Formula; Space group; Case; Method; Work function [eV]
(10-11) Nd2O2S surface; P-3m1; 6.0 Å film; DFT (PBEsol); 1.75
alpha-ZrSi; Pnma; (110) surface, 8.3 Å film; hybrid DFT (HSE06); 3.91
(10-11) Sr4HgPb2 surface; R-3m; 9.6 Å film; DFT (r2SCAN); 2.88
(110) Pt5Al surface; C2/m; 10.9 Å film; r2SCAN+SOC; 5.11